Relaxed structures from a DFT study of N on O's site near the interface of SiO2 on the polar faces of Al0.25Ga0.75N

They can include metastable forms and reference structures, such as a clean host or a free molecule. Learned potentials proposed many of the starting structures, and made any amorphous part.

A periodic cell (Al20Ga59H6N76O72Si33, charge -4, net moment 1 μB), relaxed in r2SCAN:
266
Lattice="11.4786 0 0 -0.4415 11.4701 0 0.8757 -0.6175 24.9292" pbc="T T T"
N 2.327 8.849 0.382
N 8.52 7.174 0.466
N 4.661 11.068 0.574
N 9.433 4.159 0.657
N 6.262 4.886 0.721
N 3.326 5.709 0.708
N 0.193 6.453 0.69
N 5.438 7.928 0.677
N 1.92 0.427 0.814
N 7.26 1.906 0.849
N 1.064 3.395 0.838
N 10.798 9.582 0.826
N 7.824 10.337 0.83
N 10.408 1.132 0.914
N 4.162 2.682 0.926
Ga 10.326 7.721 1.24
Ga 4.11 9.303 1.225
Ga 3.78 0.838 1.336
Ga 11.184 4.709 1.346
Ga 8.056 5.408 1.256
Ga 1.957 7.049 1.272
Ga 7.246 8.516 1.32
Al 1.103 10.068 1.27
Ga 6.824 0.089 1.37
Ga 9.047 2.401 1.411
Ga 2.821 3.97 1.436
Al 5.048 6.171 1.383
Al 9.523 10.856 1.449
Al 0.631 1.657 1.453
Ga 5.936 3.167 1.498
N 8.064 5.453 3.241
N 10.314 7.727 3.214
N 4.145 9.231 3.228
N 1.148 9.989 3.185
N 6.811 0.101 3.309
N 3.762 0.861 3.293
N 0.669 1.65 3.313
N 9.013 2.416 3.347
N 11.208 4.7 3.284
N 5.041 6.223 3.283
N 2.015 7.019 3.26
N 7.188 8.495 3.266
N 9.484 10.799 3.313
N 5.939 3.215 3.407
N 2.848 4.008 3.364
Ga 1.987 0.327 3.902
Ga 10.364 1.131 3.942
Ga 9.433 4.224 3.942
Al 6.353 4.982 3.938
Al 3.297 5.759 3.938
Ga 0.21 6.49 3.904
Ga 8.553 7.23 3.905
Al 5.455 7.997 3.892
Al 2.424 8.765 3.896
Ga 10.829 9.505 3.884
Ga 7.697 10.282 3.941
Ga 4.61 11.022 3.943
Ga 7.245 1.887 3.983
Ga 4.155 2.659 3.973
Ga 1.069 3.445 3.964
N 1.978 0.337 5.84
N 6.362 4.98 5.832
N 3.271 5.769 5.842
N 5.451 8.037 5.801
N 2.457 8.745 5.819
N 10.826 9.515 5.832
N 10.362 1.121 5.87
N 7.228 1.852 5.915
N 4.147 2.656 5.906
N 1.036 3.456 5.893
N 9.496 4.228 5.888
N 0.248 6.457 5.882
N 8.568 7.25 5.859
N 7.664 10.323 5.895
N 4.637 11.014 5.904
Al 6.798 0.1 6.508
Ga 3.735 0.843 6.523
Ga 0.664 1.63 6.49
Ga 9.024 2.411 6.468
Ga 5.926 3.196 6.525
Ga 2.821 3.971 6.503
Al 11.235 4.711 6.498
Ga 8.121 5.468 6.538
Ga 5.05 6.26 6.548
Al 1.983 7.011 6.483
Ga 10.354 7.739 6.485
Ga 7.216 8.511 6.517
Al 4.18 9.265 6.502
Ga 1.117 10.02 6.502
Ga 9.481 10.787 6.469
N 6.792 0.127 8.392
N 0.694 1.589 8.419
N 9.023 2.407 8.381
N 2.849 3.936 8.436
N 11.242 4.689 8.388
N 2 7.015 8.394
N 10.334 7.753 8.428
N 4.233 9.249 8.415
N 9.492 10.778 8.404
N 3.693 0.884 8.461
N 5.888 3.237 8.475
N 8.072 5.439 8.491
N 5.101 6.268 8.542
N 7.182 8.484 8.48
N 1.138 10.065 8.457
Ga 10.361 1.13 8.973
Ga 7.252 1.923 9.034
Al 4.134 2.66 9.007
Ga 0.208 6.487 9.02
Ga 7.688 10.296 8.995
Al 1.974 0.35 9.1
Ga 1.079 3.385 9.091
Ga 9.468 4.177 9.054
Ga 3.309 5.709 9.106
Ga 8.567 7.237 9.114
Ga 2.48 8.8 9.119
Ga 10.844 9.52 9.08
Ga 4.588 11.065 9.121
Al 6.349 4.965 9.165
Al 5.472 8.034 9.214
N 4.093 2.693 10.824
N 10.318 1.152 10.878
N 7.73 10.305 10.913
N 1.875 0.324 10.963
N 7.31 1.949 10.967
N 1.024 3.295 11.04
N 9.491 4.111 10.972
N 0.268 6.52 10.953
N 8.6 7.215 11.045
N 10.839 9.527 11.047
N 6.348 4.954 11.12
N 3.251 5.746 11.081
N 2.545 8.771 11.118
N 4.6 11.069 11.062
N 5.452 8.095 11.198
Al 1.981 7.032 11.39
Ga 9.495 10.825 11.362
Ga 6.832 0.162 11.526
Al 0.567 1.499 11.621
Al 9.048 2.37 11.598
Ga 5.839 3.095 11.55
Ga 11.268 4.689 11.556
Ga 2.807 3.869 11.685
Ga 8.193 5.403 11.669
Ga 7.312 8.535 11.675
Ga 1.139 10.048 11.746
Ga 3.707 0.965 11.801
Ga 5.019 6.25 11.839
Ga 10.372 7.744 11.768
Al 4.225 9.453 11.979
O 5.266 2.105 13.028
O 11.609 0.884 13.22
H 2.808 3.863 13.209
O 7.018 -0.106 13.28
O 9.251 2.05 13.296
O 11.364 5.087 13.328
H 10.457 7.794 13.287
O 8.654 5.197 13.414
O 7.639 8.863 13.439
O 1.383 9.505 13.485
O 4.92 6.118 13.689
Si 10.217 0.999 14.051
N 4.06 9.909 14.087
Si 7.482 10.326 14.092
O 9.015 10.994 14.147
Si 10.044 5.206 14.217
O 2.895 7.549 14.535
Si 2.566 9.166 14.523
Si 5.16 2.239 14.616
O 6.275 3.413 14.87
Si 3.953 6.379 14.946
O 3.669 2.653 15.133
O 10.026 6.528 15.2
O 10.103 4.011 15.306
O 2.92 5.159 15.259
O 5.454 0.85 15.359
Si 5.002 10.681 15.356
O 6.576 10.197 15.45
O 10.583 1.459 15.568
O 1.087 3.204 15.772
Si 2.639 3.679 15.818
O 7.61 5.642 15.881
O 1.977 9.448 16.025
Si 10.994 2.938 16.078
Si 7 4.129 16.097
Si 8.841 6.672 16.261
O 4.822 6.63 16.369
O 8.541 8.268 16.463
O 10.879 9.582 16.535
O 8.04 3.079 16.736
O 4.437 10.403 16.918
O 5.818 4.327 17.193
Si 0.882 9.312 17.173
Si 9.418 9.41 17.216
O 2.954 3.725 17.388
O 8.573 10.784 17.419
O 10.499 3.027 17.651
Si 5.416 5.815 17.675
O 9.31 6.177 17.739
O 0.914 7.839 17.906
Si 8.921 2.964 18.085
O 1.214 10.466 18.285
Si 4.648 10.902 18.447
O 6.76 6.327 18.504
O 6.668 -0.279 18.662
Si 8.242 -0.023 18.704
O 9.797 8.97 18.741
O 4.318 0.848 18.786
O 8.587 1.553 18.79
Si 3.022 4.544 18.751
O 4.244 5.618 18.77
Si 8.267 5.788 18.915
O 1.68 5.435 18.97
O 8.427 4.169 19.082
Si 1.255 6.979 19.248
O 4.172 9.739 19.525
Si 1.503 -0.442 19.799
O 3.279 3.338 19.788
Si 3.552 1.743 19.928
O 2.514 7.702 19.95
O 2.065 1.061 20
Si 9.755 9.879 20.089
O 8.39 10.735 20.051
O 11.444 6.874 20.241
O 10.976 10.939 20.204
O 8.762 6.506 20.268
Si 3.14 9.049 20.594
O 1.915 10.094 20.799
Si 10.055 7.145 21.014
O 4.48 1.745 21.246
O 9.855 8.743 21.22
O 5.808 -0.344 22.064
O 3.637 8.62 22.088
Si 5.298 1.113 22.478
O 10.05 6.482 22.51
O 6.143 8.624 23.143
O 6.498 1.918 23.219
O 5.348 4.146 23.219
O 11.477 4.33 23.24
O 1.575 7.334 23.186
O 10.267 1.929 23.336
O 8.792 4.073 23.34
O 2.768 4.707 23.324
O 1.569 0.874 23.448
O 7.406 6.253 23.381
O 8.239 -0.57 23.521
O 4.699 6.587 23.505
Si 2.748 8.389 23.471
Ga 6.049 10.363 23.544
O 4.133 0.747 23.617
O 8.74 8.339 23.562
O 2.112 9.898 23.579
O 10.367 10.349 23.568
Ga 7.031 3.683 23.708
Ga 1.214 5.598 23.68
Si 8.956 6.753 23.679
Si 10.236 3.471 23.774
Si 4.222 5.059 23.847
Si 6.158 7.23 23.84
Ga 11.314 0.589 23.878
Si 2.768 -0.026 23.986
Si 8.9 9.865 23.993
H 1.975 2.775 24.743
H 11.613 9.049 24.734
H 8.105 1.251 24.753
H 5.09 2.093 24.838

A periodic cell (Al20Ga59H6N76O72Si33, charge -3), relaxed in r2SCAN:
266
Lattice="11.4786 0 0 -0.4415 11.4701 0 0.8757 -0.6175 24.9292" pbc="T T T"
N 2.341 8.852 0.406
N 8.529 7.179 0.473
N 4.672 11.077 0.59
N 9.447 4.165 0.671
N 6.272 4.893 0.733
N 3.333 5.716 0.725
N 0.204 6.458 0.708
N 5.448 7.936 0.694
N 1.936 0.432 0.829
N 10.81 9.587 0.837
N 7.838 10.342 0.842
N 10.421 1.137 0.924
N 7.273 1.913 0.861
N 4.175 2.691 0.938
N 1.077 3.402 0.851
Ga 10.337 7.728 1.247
Ga 4.124 9.312 1.236
Ga 3.793 0.849 1.347
Ga 8.068 5.413 1.262
Ga 1.967 7.054 1.283
Ga 7.259 8.523 1.324
Al 1.115 10.076 1.282
Ga 6.839 0.096 1.377
Ga 9.062 2.406 1.419
Ga 2.833 3.976 1.449
Ga 11.197 4.714 1.357
Al 5.059 6.177 1.392
Al 0.645 1.662 1.462
Ga 5.949 3.175 1.508
Al 9.536 10.863 1.46
N 8.082 5.465 3.248
N 10.331 7.74 3.223
N 4.159 9.245 3.238
N 1.164 10.002 3.199
N 6.828 0.11 3.318
N 3.778 0.872 3.306
N 0.686 1.66 3.324
N 11.225 4.71 3.297
N 5.056 6.235 3.292
N 2.03 7.035 3.269
N 7.206 8.504 3.271
N 9.502 10.811 3.326
N 9.031 2.426 3.357
N 5.957 3.225 3.418
N 2.862 4.018 3.378
Ga 2.003 0.34 3.914
Ga 9.449 4.234 3.949
Al 6.371 4.996 3.941
Al 3.312 5.773 3.942
Ga 0.225 6.502 3.909
Ga 8.571 7.241 3.911
Al 5.473 8.009 3.895
Al 2.439 8.78 3.908
Ga 10.848 9.518 3.896
Ga 7.716 10.292 3.947
Ga 10.383 1.142 3.955
Ga 7.265 1.896 3.988
Ga 4.173 2.671 3.982
Ga 1.083 3.454 3.975
Ga 4.627 11.035 3.953
N 6.383 4.999 5.835
N 3.287 5.791 5.846
N 5.47 8.054 5.806
N 2.474 8.767 5.835
N 10.853 9.533 5.848
N 2 0.355 5.857
N 10.388 1.138 5.886
N 7.252 1.866 5.922
N 4.168 2.674 5.921
N 1.052 3.468 5.907
N 9.514 4.243 5.898
N 0.267 6.474 5.888
N 8.59 7.268 5.866
N 7.686 10.338 5.902
N 4.659 11.03 5.919
Al 6.823 0.115 6.512
Ga 3.756 0.859 6.53
Ga 0.687 1.643 6.513
Ga 9.046 2.425 6.477
Ga 5.956 3.215 6.515
Ga 2.835 3.996 6.497
Al 11.254 4.73 6.503
Ga 8.142 5.487 6.542
Ga 5.069 6.277 6.547
Al 1.999 7.032 6.489
Ga 10.376 7.757 6.493
Ga 7.237 8.527 6.521
Al 4.199 9.278 6.506
Ga 1.139 10.045 6.529
Ga 9.503 10.803 6.476
N 6.822 0.145 8.405
N 9.043 2.421 8.397
N 2.865 3.969 8.431
N 11.264 4.714 8.394
N 2.017 7.045 8.402
N 10.36 7.779 8.439
N 4.255 9.261 8.425
N 9.517 10.798 8.413
N 3.728 0.91 8.485
N 0.727 1.602 8.457
N 5.922 3.262 8.468
N 8.094 5.461 8.497
N 5.122 6.286 8.546
N 7.205 8.503 8.487
N 1.169 10.109 8.505
Ga 10.383 1.145 8.987
Ga 7.271 1.945 9.042
Al 4.167 2.709 8.957
Ga 0.23 6.512 9.033
Ga 7.721 10.31 9
Al 2.019 0.388 9.142
Ga 1.097 3.415 9.093
Ga 9.49 4.197 9.05
Ga 3.326 5.741 9.103
Ga 8.593 7.259 9.116
Ga 2.501 8.819 9.137
Ga 10.865 9.546 9.093
Ga 4.628 11.066 9.096
Al 6.372 4.987 9.161
Al 5.498 8.046 9.216
N 4.125 2.762 10.78
N 10.36 1.169 10.894
N 7.761 10.318 10.922
N 7.314 1.965 10.998
N 1.047 3.329 11.047
N 9.511 4.127 10.966
N 0.291 6.548 10.97
N 8.629 7.237 11.05
N 2.023 0.412 11.095
N 6.36 4.963 11.125
N 3.266 5.774 11.082
N 2.567 8.797 11.145
N 10.88 9.574 11.062
N 4.627 11.074 11.067
N 5.472 8.109 11.203
Al 2.001 7.057 11.428
Ga 9.518 10.848 11.413
Ga 6.88 0.159 11.528
Ga 3.848 1.026 11.562
Al 9.073 2.394 11.602
Ga 5.853 3.111 11.566
Ga 11.277 4.719 11.558
Al 0.587 1.554 11.657
Ga 2.816 3.927 11.669
Ga 8.21 5.421 11.652
Ga 7.334 8.543 11.678
Ga 5.037 6.264 11.842
Ga 10.399 7.773 11.781
Ga 1.167 10.067 11.772
Al 4.246 9.443 11.999
O 4.993 1.94 12.981
O 11.631 0.923 13.247
H 2.866 3.818 13.187
O 7.005 -0.076 13.292
O 9.255 2.053 13.294
O 11.353 5.082 13.335
H 10.466 7.827 13.301
O 8.635 5.168 13.391
O 7.608 8.877 13.445
O 1.353 9.558 13.514
O 4.912 6.079 13.683
Si 10.218 1.003 14.054
N 4.034 9.907 14.072
Si 7.467 10.34 14.095
O 9.016 10.993 14.106
Si 10.018 5.187 14.206
O 2.865 7.522 14.417
Si 2.542 9.143 14.514
Si 5.041 2.17 14.59
O 6.194 3.337 14.737
Si 3.911 6.361 14.911
O 3.569 2.609 15.12
O 2.882 5.137 15.231
O 9.982 6.509 15.18
O 10.043 3.986 15.283
O 5.387 0.822 15.371
O 6.555 10.206 15.449
Si 4.973 10.653 15.369
O 10.547 1.439 15.581
O 1.016 3.215 15.767
Si 2.57 3.67 15.813
O 7.543 5.614 15.796
Si 6.914 4.1 15.976
O 1.975 9.35 16.029
Si 10.93 2.931 16.081
Si 8.775 6.636 16.22
O 4.744 6.657 16.338
O 8.5 8.235 16.439
O 10.868 9.517 16.525
O 7.94 3.062 16.663
O 4.398 10.352 16.911
O 5.704 4.322 17.035
Si 0.866 9.245 17.175
Si 9.398 9.36 17.196
O 2.89 3.696 17.376
O 8.565 10.745 17.385
O 10.398 3.024 17.634
Si 5.349 5.794 17.609
O 9.234 6.117 17.691
O 0.897 7.779 17.913
Si 8.809 2.939 18.026
O 1.206 10.408 18.276
O 6.696 6.283 18.438
Si 4.622 10.838 18.448
O 6.647 -0.38 18.635
Si 8.211 -0.069 18.662
O 8.487 1.519 18.712
Si 2.985 4.499 18.747
O 4.203 5.575 18.726
O 9.762 8.924 18.722
O 4.316 0.794 18.794
Si 8.195 5.746 18.875
O 8.309 4.125 19.038
O 1.645 5.381 19.001
Si 1.222 6.928 19.265
O 4.14 9.677 19.521
O 3.271 3.287 19.767
Si 1.048 10.976 19.791
Si 3.542 1.695 19.927
O 2.056 1.008 19.991
O 2.478 7.645 19.979
O 8.38 10.727 20.017
Si 9.725 9.843 20.065
O 8.71 6.459 20.228
O 11.393 6.837 20.233
O 10.961 10.885 20.186
Si 3.113 8.998 20.601
O 1.891 10.046 20.802
Si 9.995 7.108 20.987
O 4.464 1.719 21.249
O 9.788 8.706 21.197
O 5.816 -0.345 22.075
O 3.632 8.593 22.094
Si 5.302 1.113 22.481
O 10.004 6.459 22.488
O 6.502 1.925 23.216
O 5.353 4.152 23.237
O 1.573 7.34 23.222
O 6.138 8.632 23.166
O 11.477 4.346 23.255
O 2.773 4.708 23.343
O 10.282 1.934 23.352
O 8.797 4.074 23.363
O 7.399 6.255 23.399
O 8.251 -0.564 23.54
O 1.584 0.873 23.464
O 4.697 6.595 23.528
Si 2.759 8.384 23.487
O 4.151 0.751 23.636
O 8.745 8.34 23.579
O 2.14 9.899 23.596
O 10.379 10.348 23.575
Ga 6.06 10.373 23.556
Ga 7.036 3.685 23.714
Ga 1.222 5.6 23.695
Si 8.951 6.752 23.683
Si 10.244 3.476 23.787
Ga 11.327 0.589 23.884
Si 4.226 5.064 23.863
Si 6.157 7.237 23.856
Si 2.785 -0.023 24
Si 8.912 9.867 24.003
H 11.626 9.055 24.745
H 8.119 1.258 24.764
H 5.101 2.098 24.85
H 1.989 2.782 24.755

A periodic cell (Al20Ga59H6N76O72Si33, charge -1), relaxed in r2SCAN:
266
Lattice="11.4786 0 0 -0.4415 11.4701 0 0.8757 -0.6175 24.9292" pbc="T T T"
N 8.499 7.176 0.471
N 2.293 8.836 0.459
N 4.633 11.059 0.581
N 9.406 4.152 0.682
N 6.245 4.893 0.749
N 3.301 5.714 0.722
N 0.163 6.438 0.713
N 5.426 7.934 0.682
N 7.791 10.327 0.832
N 1.877 0.407 0.886
N 10.379 1.129 0.928
N 7.231 1.901 0.867
N 1.039 3.389 0.854
N 10.753 9.561 0.851
N 4.138 2.694 0.958
Ga 10.294 7.709 1.237
Ga 4.1 9.301 1.222
Ga 3.752 0.842 1.311
Ga 11.157 4.693 1.349
Ga 8.038 5.408 1.255
Ga 1.923 7.026 1.279
Ga 7.228 8.516 1.303
Al 1.048 10.06 1.303
Ga 6.797 0.08 1.355
Ga 9.018 2.388 1.413
Ga 2.792 3.971 1.434
Al 5.026 6.175 1.38
Al 9.487 10.853 1.444
Al 0.595 1.653 1.472
Ga 5.918 3.167 1.507
N 8.045 5.448 3.241
N 10.28 7.719 3.212
N 4.117 9.225 3.221
N 1.108 9.979 3.21
N 6.787 0.085 3.301
N 3.74 0.85 3.283
N 0.634 1.642 3.329
N 11.177 4.686 3.289
N 5.02 6.217 3.278
N 1.982 7.01 3.257
N 7.171 8.483 3.251
N 9.452 10.794 3.312
N 8.984 2.401 3.352
N 5.925 3.202 3.415
N 2.82 3.994 3.362
Ga 1.963 0.327 3.885
Ga 10.333 1.12 3.946
Ga 9.399 4.205 3.936
Al 6.333 4.972 3.93
Al 3.275 5.746 3.912
Ga 0.17 6.481 3.88
Ga 8.523 7.221 3.903
Al 5.438 7.987 3.873
Al 2.393 8.758 3.889
Ga 10.787 9.499 3.877
Ga 7.671 10.271 3.93
Ga 4.588 11.02 3.929
Ga 7.222 1.867 3.983
Ga 4.137 2.648 3.952
Ga 1.042 3.433 3.956
N 1.959 0.338 5.821
N 6.344 4.964 5.822
N 3.25 5.755 5.805
N 0.197 6.451 5.844
N 5.434 8.024 5.78
N 2.421 8.736 5.806
N 10.785 9.51 5.818
N 10.334 1.107 5.873
N 7.21 1.827 5.914
N 4.138 2.642 5.885
N 1.012 3.444 5.88
N 9.453 4.208 5.878
N 8.535 7.242 5.852
N 7.639 10.304 5.879
N 4.622 11.005 5.889
Al 1.941 6.979 6.42
Al 6.789 0.077 6.515
Ga 3.72 0.835 6.494
Ga 0.635 1.617 6.481
Ga 8.998 2.389 6.484
Ga 5.92 3.176 6.511
Ga 2.807 3.954 6.455
Al 11.196 4.697 6.455
Ga 8.096 5.461 6.537
Ga 5.03 6.241 6.507
Ga 10.314 7.741 6.476
Ga 7.194 8.507 6.522
Al 4.159 9.253 6.458
Ga 1.071 10.03 6.461
Ga 9.443 10.777 6.478
N 11.197 4.671 8.328
N 1.943 6.952 8.31
N 6.797 0.088 8.411
N 3.703 0.877 8.441
N 0.682 1.575 8.409
N 9 2.37 8.397
N 2.852 3.913 8.379
N 10.287 7.764 8.416
N 4.198 9.229 8.362
N 1.087 10.093 8.41
N 9.455 10.762 8.403
N 5.898 3.207 8.463
N 8.056 5.439 8.486
N 5.084 6.232 8.489
N 7.154 8.479 8.48
Ga 2.395 8.753 8.908
Ga 10.347 1.091 9.015
Al 4.145 2.664 8.964
Ga 1.063 3.403 9.006
Ga 9.44 4.153 9.037
Ga 3.293 5.683 9.029
Ga 0.134 6.462 8.954
Al 1.984 0.362 9.059
Ga 7.239 1.884 9.077
Ga 8.526 7.239 9.141
Al 5.434 7.996 9.15
Ga 10.799 9.536 9.098
Ga 7.695 10.268 9.087
Ga 4.594 11.036 9.06
Al 6.34 4.936 9.151
N 4.118 2.71 10.8
N 2.373 8.675 10.826
N 10.375 1.118 10.896
N 1.047 3.361 10.919
N 9.458 4.09 10.94
N 0.17 6.485 10.876
N 2.019 0.384 10.996
N 7.291 1.878 11.035
N 3.224 5.723 11
N 10.862 9.553 11.049
N 7.746 10.254 11.009
N 4.57 11.009 11.04
N 6.332 4.909 11.107
N 8.531 7.241 11.09
N 5.329 8.051 11.104
Al 1.894 6.95 11.192
Al 0.624 1.617 11.536
Ga 11.227 4.662 11.521
Ga 6.854 0.072 11.63
Ga 3.827 0.981 11.553
Al 9.081 2.341 11.603
Ga 5.847 3.051 11.609
Ga 2.777 3.9 11.647
Al 3.944 9.319 11.618
Ga 1.188 10.04 11.584
Ga 8.18 5.387 11.675
Ga 10.354 7.754 11.744
Ga 7.181 8.522 11.742
Ga 9.506 10.83 11.692
Ga 4.985 6.201 11.8
O 5.049 1.896 13.061
O 2.603 9.762 13.057
O 0.487 1.504 13.237
H 2.814 3.838 13.164
O 9.363 2.102 13.28
O 11.392 5.104 13.266
H 10.511 7.852 13.264
O 6.974 -0.19 13.389
O 8.687 5.188 13.391
O 9.728 11.051 13.498
O 4.943 5.946 13.623
O 6.875 8.643 13.566
Si 10.517 1.124 13.893
Si 10.086 5.183 14.19
Si 6.299 9.963 14.267
O 3.203 7.651 14.46
Si 3.054 9.26 14.594
Si 5.136 2.267 14.663
O 6.327 3.403 14.725
N 4.561 9.977 14.753
Si 4.083 6.352 14.924
O 3.659 2.759 15.095
O 10.093 6.524 15.143
O 10.141 3.985 15.261
O 2.94 5.257 15.306
O 10.699 1.425 15.492
O 5.466 1.081 15.707
O 1.12 3.285 15.803
O 7.707 5.62 15.84
O 2.012 9.54 15.819
O 6.657 10.432 15.815
Si 2.654 3.762 15.858
Si 11.04 2.914 16.039
Si 7.071 4.104 15.998
Si 5.116 10.969 16.037
Si 8.931 6.67 16.235
O 4.977 6.649 16.299
O 8.66 8.275 16.449
O 11.004 9.605 16.562
O 8.067 3.04 16.687
O 5.865 4.322 17.068
Si 1.039 9.382 17.122
Si 9.534 9.405 17.235
O 3.026 3.74 17.418
O 4.391 10.629 17.426
O 8.73 10.791 17.504
O 10.536 3 17.599
Si 5.54 5.811 17.609
O 9.424 6.169 17.7
O 1.14 7.928 17.893
Si 8.966 2.956 18.037
O 1.427 10.53 18.232
O 6.876 6.314 18.438
O 4.366 5.659 18.707
Si 8.429 -0.01 18.796
O 8.675 1.577 18.814
Si 3.132 4.604 18.755
O 9.902 8.925 18.756
O 6.859 -0.3 18.863
Si 8.376 5.784 18.873
Si 4.833 10.992 18.943
O 8.492 4.168 19.03
O 1.811 5.519 18.968
O 4.594 0.951 19.301
Si 1.376 7.051 19.26
Si 1.651 -0.38 19.749
O 3.388 3.457 19.861
O 4.412 9.724 19.871
O 2.117 1.16 19.962
O 2.584 7.771 20.062
Si 9.914 9.852 20.093
O 8.592 10.765 20.138
O 11.14 10.904 20.144
Si 3.571 1.882 20.159
O 8.864 6.498 20.238
O 11.541 6.897 20.222
Si 3.213 9.087 20.754
O 2.066 10.227 20.82
Si 10.145 7.138 21
O 9.986 8.734 21.247
O 4.234 1.932 21.632
O 5.811 -0.214 22.061
O 3.619 8.675 22.278
O 10.077 6.472 22.513
Si 5.231 1.167 22.625
O 6.149 8.645 23.149
O 5.362 4.203 23.224
O 11.472 4.295 23.276
O 2.76 4.705 23.345
O 1.538 7.312 23.258
O 6.428 1.944 23.402
O 10.223 1.917 23.372
O 8.781 4.093 23.376
O 7.4 6.263 23.389
O 1.573 0.885 23.506
O 4.68 6.616 23.543
Ga 6.024 10.387 23.506
O 8.213 -0.556 23.551
O 8.743 8.34 23.555
Si 2.678 8.379 23.582
O 10.35 10.354 23.603
Ga 7.021 3.724 23.737
Ga 1.194 5.569 23.69
Si 8.96 6.753 23.656
O 1.965 9.855 23.699
O 4.161 0.578 23.775
Si 10.213 3.46 23.794
Si 4.211 5.08 23.849
Si 6.152 7.245 23.835
Ga 11.3 0.593 23.88
Si 8.877 9.866 23.989
Si 2.717 -0.072 24.06
H 8.069 1.255 24.771
H 1.944 2.756 24.758
H 11.579 9.039 24.76
H 5.122 2.125 24.876
